Within r²SCAN, the C_Si–Pt_Si center in silicon (charge 0, C3v symmetry, atom: the defect's C, with 3 Si and 1 Pt as neighbours) is found to have a single-atom (Einstein) wavenumber (stiffest axis, with all other atoms held) of 577 cm-1, a single-atom (Einstein) wavenumber (middle axis, with all other atoms held) of 562 cm-1 and a single-atom (Einstein) wavenumber (softest axis, with all other atoms held) of 512 cm-1.

Within RPBE at r2SCAN's lattice, N on O's site next to Ta on Hf's site in monoclinic HfO2 (P21/c) (charge 0, at a 4-fold site of O, C1 symmetry, atom: the defect's N, with 1 Ta, 3 Hf and 4 O as neighbours) is found to have a single-atom (Einstein) wavenumber (stiffest axis, with all other atoms held) of 713 cm-1.

Within RPBE at r2SCAN's lattice, a C_i center in beta-silicon nitride (P6_3/m, No. 176) (charge 0, Cs symmetry, atom: the defect's C, with 1 N and 3 Si as neighbours) is found to have a single-atom (Einstein) wavenumber (stiffest axis, with all other atoms held) of 845 cm-1.

Within PBEsol at r2SCAN's lattice, the O_C–Ti_Si center in 4H-silicon carbide (4H polytype, charge 0, Cs symmetry, atom: the defect's O, with 2 Si and 1 Ti as neighbours) (remark: the ground state's spin is unsure) is found to have a single-atom (Einstein) wavenumber (stiffest axis, with all other atoms held) of 710 cm-1.